Calculated properties

PW6B95-D3(BJ)//ωB97X-D3(BJ) predicts that the reactant complex of the gas-phase reaction MoH2Cp2 + SiCl(OSiH3)3 → MoH2CpCl + Si(OSiH3)3(cyclo[CHCHCHCHCH]) (singlet; second reactant: a molecular model of a chloride; surface modeled: silica) (remark: not checked against measurements) has a ΔH_298 with respect to the isolated reactants of -38.8 kJ/mol.

B3LYP-D4/C-PCM with 12 explicit outer waters predicts that the aqueous species Co(OH)(H2O)5⁺ (octahedral, S = 3/2) has a mean bond length ⟨Co–OH⟩ of 2.023 angstrom, a Co–water bond distance (avg.) of 2.177 angstrom, an average number of hydrogen bonds donated to outer-sphere water molecules of 10 and an average number of H-bonds accepted from outer-shell waters of 5.7.

LAK on r2SCAN geometries predicts that an O atom (bonded to 2 In and 1 Zn at 1.91 to 2.07 Å) in InGaZnO4 (amorphous, low density, 4.75 g/cm³) (quenched sample no. 4, free of defects) (remark: such values missed their lab check; a learned potential made the glass; the sign means little, as η is near 1) has a nuclear quadrupole coupling constant C_Q of ¹⁷O of -5.19 MHz.

PBE0-D3(BJ) predicts that gaseous ZrMeCl3 has a dipole moment of 1.32 D, an E(HOMO) of -8.56 eV, a calculated HOMO-LUMO energy gap of 6.29 eV, an E_ZPE of 99.1 kJ/mol, a S°_298 of 389 J/(mol K) and an ω of the strongest IR band (harmonic) of 408 cm⁻¹.

RPBE//rev-vdW-DF2 gives the reaction RuO(PhEt)* → RuO* + PhEt* on Ru(0001) (PhEt: ethylbenzene) (remark: this method puts whole depositions too far uphill) an energy of reaction with all species adsorbed separately of 0.01 eV.

RPBE//rev-vdW-DF2 gives the reaction SiH3I* → SiH3* + I* on Si-terminated CoSi2(111) (remark: not checked against measurements) an energy of reaction with all species adsorbed separately of -0.94 eV.

optB86b-vdW gives an antiparallel bilayer of SnSe2 on GaSe in AbbA CbA stacking (sites lettered from the bottom, anions in capitals, strained to a common lattice) (remark: not checked against measurements; sensitive to the choice of valence shells) an E_rel (reference stacking: AbbA BaC) of -8.63 meV per unit cell and a perpendicular distance between facing atomic planes of neighbouring layers of 3.072 angstrom.

r2SCAN predicts that Sc-site Al at the [001] symmetric tilt Σ5 (210) boundary in the L1₂ intermetallic Al3Sc (substituting on the most open Sc site, one antisite atom per 1.12 nm²) (remark: not checked against measurements) has a solute segregation energy, referenced to a substitutional site in bulk Al3Sc (negative values favour segregation) of -0.19 eV.

ωB97M-V//ωB97X-D3(BJ) predicts that the gas-phase dissociation 1-C4F8⁻ → CF3CF2CFCF⁻ + F (parent molecule: octafluoro-1-butene) (remark: not checked against measurements) has an energy of dissociation at 0 K of 2.86 eV.

r2SCAN ΔSCF predicts that the P–C complex (P(Si)–C(Si)) in alpha-quartz SiO2 (space group P3_221) (charge +1, atom: P with 4 O at 1.47 to 1.58 Å, part of the defect) (remark: such values missed their lab check, which had only other elements) has a P 2p BE shift referenced to the phosphorus-on-silicon defect with charge +1 of -1.78 eV, an initial-state component of the P 2p XPS chemical shift, referenced to phosphorus substituting for silicon in the +1 charge state of -1.78 eV and a final-state contribution to the P 2p core-level shift relative to P on the Si site in charge state +1 of 0.00 eV.

ωB97X-D3(BJ) predicts that gaseous FeCpH(CO)2⁻ (doublet, anion of: dicarbonyl(cyclopentadienyl)hydridoiron) has a Hirshfeld spin population of the monatomic H ligand on the central Fe of -0.03, a lowest Hirshfeld spin population among the carbonyl ligands of -0.01 and a maximum Hirshfeld spin on an individual carbonyl ligand of 0.04.

r2SCAN ΔSCF on r2SCAN+rVV10 geometries predicts that a surface W atom (bonded to 10 W, and to Cl of the adsorbate; level with the adsorbate-free surface's top heavy atom; one of 2 alike) beside reacted SiHCl3 (split into Cl2HSi (on W) and Cl (on W)) on bare W(110) (coverage 0.88 per nm²) (remark: its lab check passed, but had no case like this; other products may be lower) has a W 4f7/2 binding energy (referenced to the Fermi level, calibrated to one measured line) of 31.19 eV, a W 4f7/2 BE shift from the substrate signal of -0.20 eV, an initial-state contribution to the W 4f7/2 core-level shift relative to the substrate peak of -0.06 eV and a W 4f7/2 core-level shift from the substrate line (final-state part only) of -0.14 eV.